{"formula": "Pd2NbTe3", "sg": "P21/m", "xc": "r2SCAN+rVV10", "shear modulus [GPa]": 19.6, "Young's modulus [GPa]": 50.1, "Poisson ratio": 0.28, "density [g/cm³]": 7.75, "hydrostatic bulk modulus [GPa]": 32.9, "universal anisotropy index": 2.3}
{"formula": "GaIr2BaAs", "sg": "I4mm", "xc": "r2SCAN meta-GGA", "shear modulus [GPa]": 50.0, "Young's modulus [GPa]": 123, "Poisson ratio": 0.23, "density [g/cm³]": 10.4, "hydrostatic bulk modulus [GPa]": 66.8, "universal anisotropy index": 1.2}
{"formula": "SnZnLi2S4", "sg": "Pc", "xc": "r2SCAN meta-GGA", "shear modulus [GPa]": 20.0, "Young's modulus [GPa]": 51.8, "Poisson ratio": 0.29, "density [g/cm³]": 3.16, "hydrostatic bulk modulus [GPa]": 41.8, "universal anisotropy index": 0.19, "experiment": "SnZnLi2S4 (phase not stated): density = 3.173 g/cm³ (calculated from X-ray cell)"}
{"formula": "Sc4GeTe3", "sg": "I4/mmm", "xc": "r2SCAN meta-GGA", "shear modulus [GPa]": 41.4, "Young's modulus [GPa]": 103, "Poisson ratio": 0.25, "density [g/cm³]": 5.38, "hydrostatic bulk modulus [GPa]": 67.2, "universal anisotropy index": 0.82}